At the PBEsol (partly with r2SCAN force constants) + T-matrix level, substitutional bismuth on the aluminum site in wurtzite AlN (#186) (neutral) (remark: not checked against measurements) shows a phonon frequency at the scattering resonance of 2.2 THz. According to PBEsol (partly with r2SCAN force constants) + T-matrix, the arsenic monovacancy (V_As) in InAs (charge +3) (remark: not checked against measurements; the defect's scattering is probably a little low; a weak resonance can come from the cell's size; the host's gap nearly or wholly closes in this functional; a lower structure may have been missed; this charge state may not be the stable one) has a phonon frequency at the scattering resonance of 2.2 THz. According to PBEsol (partly with r2SCAN force constants) + T-matrix, an In atom occupying a Ga lattice site (In$_{Ga}$) in GaP (neutral) (remark: not checked against measurements) has a phonon frequency at the scattering resonance of 2.1 THz. At the HSE06 (partly with r2SCAN force constants) + T-matrix level, the Li interstitial (Li$_{i}$) in beta-Si$_3$N$_4$ (P6$_3$/m) (charge +1) (remark: not checked against measurements; the defect's scattering is probably a little low; a weak resonance can come from the cell's size; this method makes the pure crystal's conductivity far too high; rough, as an atom is too loosely held to be harmonic) shows a phonon frequency at the scattering resonance of 3.0 THz.